Computed values

Compound	Symmetry	Functional	Electron effective mass m* [m₀]
rhombohedral Zn₆O(BO₃)₃(OH)	R3c, rhombohedral	r2SCAN meta-GGA	0.45
C9H8INO2S	P-1	r2SCAN+rVV10	4.60
orthorhombic Ga₂Al₂Sb₂O₉	Pbam, orthorhombic	r2SCAN meta-GGA	0.65
CsRbSe5	Cm	r2SCAN+rVV10	0.61
triclinic C₁₈H₁₃BrN₂O	P1̄, triclinic	r2SCAN+rVV10	6.20
CaY2S4	Pnma	r2SCAN meta-GGA	0.60
orthorhombic SrCd₃O₄	Cmmm, orthorhombic	r2SCAN meta-GGA	0.19
triclinic C₂₀H₁₆Cl₂O₄S₂	P1̄, triclinic	r2SCAN+rVV10	8.70
orthorhombic Mn₂Si₂O₇	Cmcm, orthorhombic	r2SCAN+U	2.50
monoclinic C₁₇H₁₅BrO₂	P2₁, monoclinic	r2SCAN+rVV10	8.50
In3AlP4	P-43m	r2SCAN meta-GGA	0.15
tetragonal SrZrN₂	I4̄2d, tetragonal	r2SCAN meta-GGA	0.56